DFT results

Mo3PtSeS3Te4 (R3m); HSE06 (remark: doubtful: it includes the strain energy of another functional's geometry); mixing energy relative to Mo3PtS4Te4 and Mo3PtSe4Te4 in the R3m structure 10.91 meV atom⁻¹